formula & space group & case & method & result \\
\hline
RuRh$_2$In$_3$ & I4/mmm, no. 139 & I4/mmm atomic arrangement with 67% mixed pairs & r²SCAN & formation energy from the elements -0.36 eV per atom \\
Ba$_5$As$_3$ & P6$_3$/mcm, no. 193 & under biaxial strain of +4.5% in the (0001) plane & r²SCAN & strain along the (0001) plane normal -4.734 % \\